Calculated properties

Crystal	Case	Method	net Bader charge on Y in the ground state [e]	Y Bader charge variation ΔQ with respect to the perfect lattice [e]
cubic yttrium(III) oxide	O self-interstitial, charge -2, atom: Y with 7 O at 2.22 to 2.51 Å, 2.2 Å from the defect	r²SCAN	2.21	0.01